DFT results

DFT-r2SCAN run on Ir3CuAl4 (Im-3m) finished: ΔHf = -0.83 eV/atom